{"compound": "Fe1 Mo2 O8 Rb1", "space_group": "P-3m1, no. 164", "method": "LDA", "formation energy [eV per atom]": -2.07}
{"compound": "Au4 Ca1 Ga2", "space_group": "I4/mmm, no. 139", "method": "r²SCAN", "quadrupole coupling size (Au) [MHz]": 138, "highest NQR line (Au) [MHz]": 77.0, "field gradient's asymmetry (Ga)": 0.00}
{"compound": "Al5 W1", "space_group": "P6_322, no. 182", "method": "HSE06 + spin-orbit coupling", "undoped Seebeck coefficient with scattering by density of states (300 K) [μV/K]": 16}
{"compound": "Cd5 Se1 Te4", "space_group": "P3m1, no. 156", "method": "HSE06 + spin-orbit coupling", "undoped conductivity over relaxation time (c, 600 K) [×10¹⁸ per Ω m s]": 0.00015, "undoped conductivity over relaxation time (c, 900 K) [×10¹⁸ per Ω m s]": 0.0035}